{"compound": "tellurium tetrafluoride (TeF4)", "space_group": "#19", "system": "(102) surface, terminated by F over half a plane of F, TeF3 (out of Te2F3), F, F, Te2F2 (out of Te2F3), F, half a plane of F and F, from the bulk band edges", "method": "HSE06 hybrid DFT", "electron affinity [eV]": 3.31}
{"compound": "C14H28Cu2O20", "space_group": "#2", "system": "(011) surface, terminated by H (out of H3O2) over half a plane of O, 2 H (out of H4O), H, H2O (out of H4O), half a plane of O, CuO, O, H, H2O2 (out of H3O2) and H", "method": "r2SCAN+rVV10", "depth of empty surface states below the conduction band minimum [eV]": 0.15, "directionally averaged tensile surface stress [N/m]": 0.2}
{"compound": "In5Ba2P5", "space_group": "#62", "system": "(001) surface, terminated by P over In, from the bulk band edges", "method": "HSE06 hybrid DFT", "electron affinity [eV]": 3.86}
{"compound": "thiospinel magnesium thiochromite", "system": "(100) surface, terminated by half a plane of Mg over 2 S, from the bulk band edges", "method": "r2SCAN meta-GGA", "ionization energy [eV]": 6.06}
{"compound": "Cu2SiTe3", "space_group": "#9", "system": "(11-1) surface, terminated by 2 Te over CuSi, from the bulk band edges", "method": "HSE06 hybrid DFT", "ionization energy [eV]": 4.89}
{"compound": "AgCu2PS4", "space_group": "I-42m", "system": "As on S's site", "method": "r2SCAN with HSE06 band edges", "charge-state transition level (0/1−) referenced to the VBM [eV]": 1.32, "charge-state transition level (0/1−) under the CBM [eV]": 1.22}
{"compound": "Sc2CdSe4", "space_group": "#227", "system": "V_Sc center", "method": "r2SCAN+rVV10 with HSE06 band edges", "remark": "further charges may be stable", "charge-state transition level (2+/1+) referenced to the VBM [eV]": 0.19, "charge-state transition level (2+/1+) under the CBM [eV]": 1.17, "charge-state transition level (1+/2−) referenced to the VBM [eV]": 0.64, "charge-state transition level (1+/2−) under the CBM [eV]": 0.72, "charge-state transition level (2−/3−) referenced to the VBM [eV]": 0.83, "charge-state transition level (2−/3−) under the CBM [eV]": 0.53}
{"compound": "Bi2AuAgBa", "space_group": "#11", "system": "(001) surface, terminated by half a plane of Ag over Ba and, on the other side, terminated by half a plane of Ag over 2 Bi", "method": "r2SCAN+rVV10", "average surface energy [J/m^2]": 0.85, "mean tensile surface stress τ (in-plane average) [N/m]": 0.6}
{"compound": "In3AlP4", "space_group": "P-43m", "system": "Sn on In's site", "method": "r2SCAN with HSE06 band edges", "charge-state transition level (1+/0) referenced to the VBM [eV]": 1.99, "charge-state transition level (1+/0) under the CBM [eV]": 0.02}
{"compound": "Ni0.75Mg0.25TiO3", "space_group": "#148", "system": "randomly substituted solid solution", "method": "r2SCAN+U", "E_f [eV/atom]": -2.67}
{"compound": "lead titanate (PbTiO3)", "space_group": "#11", "system": "(001) surface, terminated by O over O and Pb, from the bulk band edges", "method": "r2SCAN meta-GGA", "electron affinity [eV]": 2.10}
{"compound": "Al2Ru3Si3", "space_group": "#2", "system": "Si_Al center, Wyckoff position 2i (0.42, 0.67, 0.06), at the chemical potential limit that most favours the defect", "method": "r2SCAN with HSE06 band edges", "remark": "further charges may be stable", "defect formation energy of the +1 charge state for EF at the valence band edge [eV]": 0.07, "defect formation energy of the 0 charge state for EF at the valence band edge [eV]": 0.67}